DFT results

When the neutral P vacancy (VP) in Fr₂GeP₂ (space group No. 72) (30-atom host supercell) is calculated with r2SCAN+D3(BJ)-ATM, the total spin magnetic moment of the cell is 1 Bohr magnetons and the highest spin moment of any atom is 0.163 Bohr magnetons. We ran r2SCAN meta-GGA on a Rh atom occupying a Mo lattice site (RhMo) in wolframite-type MoNiO₄ (1 out of 8) (remark: not the ground state) and found that its total spin magnetic moment of the cell is 15 Bohr magnetons and its highest spin moment of any atom is 1.636 Bohr magnetons. When a neutral O vacancy (site 2 of 5) in MgCrO4 (space group C2/m) (24-atom cell) is calculated with GGA-PBEsol, the total spin magnetic moment of the cell is 2 Bohr magnetons and the highest spin moment of any atom is 1.369 Bohr magnetons. We ran HSEsol on a Nb atom occupying a Pt lattice site (Nb_Pt) in Cu3Au-type Pt₃V (1 out of 24) (remark: doubtful) and found that its total spin magnetic moment of the cell is 13.13 Bohr magnetons. When Cl substituting for S in Cu2GaAlS2Se2 (space group C2) (12.5% Cl) is calculated with r2SCAN+rVV10, the total spin magnetic moment of the cell is 1 Bohr magnetons and the highest spin moment of any atom is 0.259 Bohr magnetons. We ran HSE06 hybrid DFT on a Ti atom occupying an In lattice site (TiIn) (4-fold site) in indium sulfide In₃S₄ (space group No. 141) (1 out of 12) and found that its total spin magnetic moment of the cell is 2.422 Bohr magnetons and its highest spin moment of any atom is 1.457 Bohr magnetons. When the neutral Mg vacancy (VMg) (site 2 of 2) in magnesium zinc oxide Mg₃Zn₄O₇ (space group No. 5) (28-atom host supercell) is calculated with r2SCAN meta-GGA, the total spin magnetic moment of the cell is 2 Bohr magnetons and the highest spin moment of any atom is 0.404 Bohr magnetons. We ran GGA-PBEsol on a Se atom occupying a F lattice site (SeF) (next to 1 Hf and 1 Li) in lithium calcium hafnium fluoride Li₂CaHfF₈ (space group No. 82) (1 out of 32) and found that its total spin magnetic moment of the cell is 1 Bohr magnetons and its highest spin moment of any atom is 0.514 Bohr magnetons. We ran r2SCAN+D3(BJ) on a Sb atom occupying a W lattice site (SbW) in tungsten molybdenum selenide WMo₃Se₈ (space group No. 187) (1 out of 4) and found that its total spin magnetic moment of the cell is 1 Bohr magnetons and its highest spin moment of any atom is 0.213 Bohr magnetons. When the neutral Sr vacancy (VSr) in strontium scandium oxide SrSc₂O₄ (space group No. 227) (56-atom host supercell) is calculated with GGA-PBEsol, the total spin magnetic moment of the cell is 2 Bohr magnetons and the highest spin moment of any atom is 0.355 Bohr magnetons. When Si substituting for N (6-fold site) in LaTaN2O (space group Pmc21) (1 in 16) is calculated with r2SCAN+D3(BJ), the total spin magnetic moment of the cell is 1 Bohr magnetons and the highest spin moment of any atom is 0.201 Bohr magnetons. We ran WC on a neutral La vacancy in BaLa2O4 (space group Cmcm) (28-atom cell) and found that its total spin magnetic moment of the cell is 3 Bohr magnetons and its highest spin moment of any atom is 0.488 Bohr magnetons. We ran r2SCAN meta-GGA on a Sb atom occupying a S lattice site (SbS) in WK₂O₃S (space group No. 2) (1 out of 4) and found that its total spin magnetic moment of the cell is 1 Bohr magnetons and its highest spin moment of any atom is 0.343 Bohr magnetons. When Rh substituting for Sn in SrSnO3 (space group Imma) (12.5% Rh) is calculated with r2SCAN meta-GGA, the total spin magnetic moment of the cell is 1 Bohr magnetons and the highest spin moment of any atom is 0.603 Bohr magnetons. We ran r2SCAN meta-GGA on a S atom occupying a Br lattice site (SBr) (next to 2 Bi) in Bi₂Cs₃Br₉ perovskite (1 out of 18) and found that its total spin magnetic moment of the cell is 1.001 Bohr magnetons and its highest spin moment of any atom is 0.214 Bohr magnetons. When a La atom occupying a Gd lattice site (LaGd) in gadolinium phosphide GdP₅ (space group No. 11) (1 out of 6) is calculated with r2SCAN meta-GGA, the total spin magnetic moment of the cell is 35 Bohr magnetons and the highest spin moment of any atom is 7.070 Bohr magnetons. We ran GGA-PBEsol on an Au atom occupying a Pd lattice site (AuPd) in L12 Pd₃Fe (space group No. 221) (1 out of 24) (remark: doubtful) and found that its total spin magnetic moment of the cell is 33.37 Bohr magnetons. We ran optPBE-vdW on Fe substituting for Ge in LiNbO3-type ZnGeO3 (space group R3c) (1 in 8) and found that its total spin magnetic moment of the cell is 1.999 Bohr magnetons and its highest spin moment of any atom is 1.652 Bohr magnetons. When the zinc silver titanium oxide Zn₆AgTi₇O₂₁ (space group No. 1) (intermediate pair configuration) is calculated with r2SCAN+D3(BJ), the total spin magnetic moment of the cell is 2 Bohr magnetons, the highest spin moment of any atom is 0.708 Bohr magnetons and the defect–defect interaction energy (negative if attractive) is -0.292 eV. We ran r2SCAN meta-GGA on Gd6AsO8 (space group P3) (middle pair) (remark: doubtful) and found that its total spin magnetic moment of the cell is 85.25 Bohr magnetons and its highest spin moment of any atom is 6.936 Bohr magnetons. When a neutral Mo-on-Ni antisite (MoNi) in double perovskite NiMoBa₂O₆ (40-atom host supercell) is calculated with GGA-PBEsol (remark: not the ground state), the total spin magnetic moment of the cell is 8 Bohr magnetons and the highest spin moment of any atom is 1.506 Bohr magnetons. When In substituting for Sn in SnGeSi10 (space group Pmm2) (1 in 4) is calculated with r2SCAN meta-GGA (remark: doubtful), the total spin magnetic moment of the cell is 0.259 Bohr magnetons and the highest spin moment of any atom is 0.028 Bohr magnetons. We ran r2SCAN meta-GGA on a Bi atom occupying a Se lattice site (BiSe) (site 3 of 7) in cadmium zinc selenide Cd₅Zn₂Se₇ (space group No. 160) (1 out of 21) and found that its total spin magnetic moment of the cell is 1 Bohr magnetons and its highest spin moment of any atom is 0.249 Bohr magnetons. We ran vdW-DF-cx on a Fe atom occupying a Ge lattice site (FeGe) (5-fold site) in tetragonal Ru₂Ge₃ (1 out of 24) (remark: doubtful: the moment doesn't fit the electron count, so bands are partly filled on this k-mesh) and found that its total spin magnetic moment of the cell is 4.229 Bohr magnetons and its highest spin moment of any atom is 3.145 Bohr magnetons. We ran vdW-DF2 on the neutral Th vacancy (VTh) in potassium thorium copper sulfide KThCuS₃ (space group No. 63) (36-atom host supercell) and found that its total spin magnetic moment of the cell is 3.996 Bohr magnetons and its highest spin moment of any atom is 0.258 Bohr magnetons. When a Sb atom occupying a Sn lattice site (SbSn) in Sr₄HgSn₂ intermetallic (space group No. 166) (1 out of 8) is calculated with HSE06 hybrid DFT (remark: doubtful: the cell isn't fully relaxed), the total spin magnetic moment of the cell is 1 Bohr magnetons and the highest spin moment of any atom is 0.050 Bohr magnetons. When the neutral Ge vacancy (VGe) in In₂CdGeN₄ (space group No. 121) (32-atom host supercell) is calculated with GGA-PBEsol, the total spin magnetic moment of the cell is 3.926 Bohr magnetons and the highest spin moment of any atom is 0.546 Bohr magnetons. We ran DFT-LDA on an In atom occupying a Ca lattice site (InCa) (site 1 of 3) in calcium magnesium sulfide Ca₅MgS₆ (space group No. 12) (20% In doping) (remark: doubtful) and found that its total spin magnetic moment of the cell is 0.000 Bohr magnetons and its highest spin moment of any atom is 0.000 Bohr magnetons. We ran optB88-vdW on the neutral Si vacancy (VSi) (site 1 of 2) in TiSi₃O₈ (space group No. 5) (24-atom host supercell) and found that its total spin magnetic moment of the cell is 2 Bohr magnetons and its highest spin moment of any atom is 0.853 Bohr magnetons. When the neutral O vacancy (Vac_O) (2-fold site) in zinc vanadium oxide ZnV₂O₆ (space group No. 38) (36-atom host supercell) is calculated with DFT-LDA (remark: doubtful: the moment doesn't fit the electron count, so bands are partly filled on this k-mesh), the total spin magnetic moment of the cell is 1.778 Bohr magnetons and the highest spin moment of any atom is 1.202 Bohr magnetons. When S substituting for F (site 4 of 4) in Sr4Zn3F14 (space group P-62m) (1 in 28) is calculated with r2SCAN+rVV10, the total spin magnetic moment of the cell is 1 Bohr magnetons and the highest spin moment of any atom is 0.584 Bohr magnetons. When a Co atom occupying a vanadium lattice site (Co_V) in calcium vanadium oxide Ca₃V₂O₈ (space group No. 12) (1 out of 8) is calculated with r2SCAN+rVV10, the total spin magnetic moment of the cell is 4 Bohr magnetons and the highest spin moment of any atom is 2.343 Bohr magnetons.